Computed values

V_O in amorphous Ga-Zn-O (Ga:Zn = 1:1 at. ratio), 162-atom supercell, sample 7 by r²SCAN + transition-state theory (remark: a learned potential made the glass; not checked against measurements) => log10 D_eff [cm²/s] (T = 100 °C, EF = CBM, trapping at q = 0) -22.6, log10 D_eff [cm²/s] (T = 200 °C, EF = CBM, trapping at q = 0) -18.1, log10 D_eff [cm²/s] (T = 300 °C, EF = CBM, trapping at q = 0) -15.2, log10 D_eff [cm²/s] (T = 400 °C, EF = CBM, trapping at q = 0) -13.2
low-density a-InGaZnO4 containing one V_O, ρ = 5.24 g cm⁻³, 168-atom supercell, sample 8 by HISS + transition-state theory with r²SCAN prefactors (remark: a learned potential made the glass; not checked against measurements) => log10 D_eff [cm²/s] (T = 100 °C, EF = CBM, trapping at q = 0) -31.4, log10 D_eff [cm²/s] (T = 200 °C, EF = CBM, trapping at q = 0) -24.9, log10 D_eff [cm²/s] (T = 300 °C, EF = CBM, trapping at q = 0) -20.7, log10 D_eff [cm²/s] (T = 400 °C, EF = CBM, trapping at q = 0) -17.8
V_O in amorphous In-Zn-O (In:Zn = 5:1 at. ratio), mean over samples by HSE06 + transition-state theory with r²SCAN prefactors (remark: a learned potential made the glass; not checked against measurements) => log₁₀(D / cm² s⁻¹) in charge state +2 at 100 °C -17.1, log₁₀(D / cm² s⁻¹) in charge state +2 at 200 °C -13.8, log₁₀(D / cm² s⁻¹) in charge state +2 at 300 °C -11.6, log₁₀(D / cm² s⁻¹) in charge state +2 at 400 °C -10.2
oxygen vacancy in amorphous In–Ga–Zn–O (In:Ga:Zn = 5:1:6), mean over samples by HISS + transition-state theory with r²SCAN prefactors (remark: a learned potential made the glass; not checked against measurements) => log10 D_eff [cm²/s] (T = 100 °C, EF = CBM, trapping at q = 0) -19.6, log10 D_eff [cm²/s] (T = 200 °C, EF = CBM, trapping at q = 0) -15.7, log10 D_eff [cm²/s] (T = 300 °C, EF = CBM, trapping at q = 0) -13.1, log10 D_eff [cm²/s] (T = 400 °C, EF = CBM, trapping at q = 0) -11.4
hydrogen interstitial (H_i) in a-In-Ga-Zn-O with In:Ga:Zn = 3:1:2, 168-atom supercell, sample 7 by HISS + transition-state theory with r²SCAN prefactors (remark: a learned potential made the glass; the activation energy is too high, to judge by measurements) => log₁₀(D / cm² s⁻¹) in charge state +1 at 100 °C -20.2, log₁₀(D / cm² s⁻¹) in charge state +1 at 200 °C -16.1, log₁₀(D / cm² s⁻¹) in charge state +1 at 300 °C -13.4, log₁₀(D / cm² s⁻¹) in charge state +1 at 400 °C -11.5
hydrogen interstitial (H_i) in a-In-Ga-Zn-O with In:Ga:Zn = 3:1:1, 168-atom supercell, sample 7 by HSE06 (relaxed in HSE06) + transition-state theory with r²SCAN prefactors (remark: a learned potential made the glass; the activation energy is too high, to judge by measurements) => log₁₀(D / cm² s⁻¹) in charge state +1 at 100 °C -17.8, log₁₀(D / cm² s⁻¹) in charge state +1 at 200 °C -14.3, log₁₀(D / cm² s⁻¹) in charge state +1 at 300 °C -12.0, log₁₀(D / cm² s⁻¹) in charge state +1 at 400 °C -10.4
hydrogen interstitial (H_i) in amorphous Ga2O3, 180-atom supercell, sample 2 by HSE06 (relaxed in HSE06) + transition-state theory with r²SCAN prefactors (remark: a learned potential made the glass; the activation energy is too high, to judge by measurements) => log10 D_eff [cm²/s] (T = 100 °C, EF = CBM, trapping at q = -1) -23.0, log10 D_eff [cm²/s] (T = 200 °C, EF = CBM, trapping at q = -1) -18.4, log10 D_eff [cm²/s] (T = 300 °C, EF = CBM, trapping at q = -1) -15.3, log10 D_eff [cm²/s] (T = 400 °C, EF = CBM, trapping at q = -1) -13.2
V_O in amorphous In-Zn-O (In:Zn = 1:2 at. ratio), 156-atom supercell, sample 5 by r²SCAN + transition-state theory (remark: a learned potential made the glass; not checked against measurements) => log10 D_eff [cm²/s] (T = 100 °C, EF = CBM, trapping at q = 0) -15.3, log10 D_eff [cm²/s] (T = 200 °C, EF = CBM, trapping at q = 0) -12.4, log10 D_eff [cm²/s] (T = 300 °C, EF = CBM, trapping at q = 0) -10.6, log10 D_eff [cm²/s] (T = 400 °C, EF = CBM, trapping at q = 0) -9.3
V_O in amorphous In-Zn-O (In:Zn = 1:3 at. ratio), 153-atom supercell, sample 7 by HSE06 (relaxed in HSE06) + transition-state theory with r²SCAN prefactors (remark: a learned potential made the glass; not checked against measurements; corrected for the glass's own relaxation) => log10 D_eff [cm²/s] (T = 400 °C, EF = CBM, trapping at q = 0) -11.1
H interstitial in amorphous Ga-Zn-O (Ga:Zn = 2:1), mean over samples by DD-PBE0 + transition-state theory with r²SCAN prefactors (remark: a learned potential made the glass; the activation energy is too high, to judge by measurements) => log10 D_eff [cm²/s] (T = 100 °C, EF = CBM, trapping at q = -1) -30.7, log10 D_eff [cm²/s] (T = 200 °C, EF = CBM, trapping at q = -1) -24.4, log10 D_eff [cm²/s] (T = 300 °C, EF = CBM, trapping at q = -1) -20.3, log10 D_eff [cm²/s] (T = 400 °C, EF = CBM, trapping at q = -1) -17.4
hydrogen interstitial (H_i) in a-In-Ga-Zn-O with In:Ga:Zn = 2:2:1, 168-atom supercell, sample 5 by HISS + transition-state theory with r²SCAN prefactors (remark: a learned potential made the glass; the activation energy is too high, to judge by measurements) => log₁₀(D / cm² s⁻¹) in charge state +1 at 100 °C -20.5, log₁₀(D / cm² s⁻¹) in charge state +1 at 200 °C -16.4, log₁₀(D / cm² s⁻¹) in charge state +1 at 300 °C -13.6, log₁₀(D / cm² s⁻¹) in charge state +1 at 400 °C -11.7
oxygen vacancy in amorphous In–Ga–Zn–O (In:Ga:Zn = 1:3:2), mean over samples by DD-PBE0 + transition-state theory with r²SCAN prefactors (remark: a learned potential made the glass; not checked against measurements) => log₁₀(D / cm² s⁻¹) in charge state +2 at 100 °C -23.3, log₁₀(D / cm² s⁻¹) in charge state +2 at 200 °C -18.6, log₁₀(D / cm² s⁻¹) in charge state +2 at 300 °C -15.6, log₁₀(D / cm² s⁻¹) in charge state +2 at 400 °C -13.5